compound	symmetry	case	method	remark	result
m-zirconia	-	point defect Co(Zr), charge -1, spin 2, about C1 symmetry, nucleus: O with 1 Co at 1.95 Å and 2 Zr at 2.08 to 2.14 Å, 1.95 Å from the atom with the most spin	PBEsol on HSE06 geometries	-	¹⁷O isotropic hyperfine coupling constant -16.1 MHz; uniaxial hyperfine constant b of the oxygen-17 nucleus (A∥ = a + 2b) 4.01 MHz; quadrupolar coupling constant χ of oxygen-17 -2.43 MHz; ∫(ρ↑ − ρ↓) dV over the atom's Voronoi cell 0.204 electrons
baddeleyite-type hafnium oxide	-	vanadium substituting for hafnium, charge -2, spin 3/2, about C1 symmetry, nucleus: O with 3 Hf at 2.07 to 2.12 Å, 2.67 Å from the atom with the most spin	DD-PBE0 on HSE06 geometries	-	¹⁷O isotropic hyperfine coupling constant -7.31 MHz; uniaxial hyperfine constant b of the oxygen-17 nucleus (A∥ = a + 2b) -1.10 MHz; quadrupolar coupling constant χ of oxygen-17 2.00 MHz; ∫(ρ↑ − ρ↓) dV over the atom's Voronoi cell 0.030 electrons
corundum (alumina)	-	Hf(Al)-H(i), charge +1, spin 1/2, about C1 symmetry, nucleus: O with 3 Al at 1.86 to 1.99 Å, 1 Hf at 2.00 Å and 1 H at 2.10 Å, 2.1 Å from the atom with the most spin, mean of 2 alike	r²SCAN on HSE06 geometries	this charge is never the stable one; in a test radical the isotropic part was over 25% off the all-electron value	¹⁷O isotropic hyperfine coupling constant -11.9 MHz; uniaxial hyperfine constant b of the oxygen-17 nucleus (A∥ = a + 2b) -7.85 MHz
ordered Hf0.5Zr0.5O2	Pc	C(O)-Sc(Hf), polar orthorhombic phase, Hf and Zr in alternate (001) planes, charge 0, spin 1/2, on the O site with 2 Hf and 1 Zr at a mean 2.11 Å, about C1 symmetry, nucleus: O with 1 C at 1.39 Å, 1 Sc at 2.05 Å and 1 Zr at 2.12 Å, 1.39 Å from the atom with the most spin	DD-PBE0 on HSE06 geometries	this charge is never the stable one	¹⁷O isotropic hyperfine coupling constant -15.2 MHz; uniaxial hyperfine constant b of the oxygen-17 nucleus (A∥ = a + 2b) -25.7 MHz; quadrupolar coupling constant χ of oxygen-17 -6.82 MHz; ∫(ρ↑ − ρ↓) dV over the atom's Voronoi cell 0.150 electrons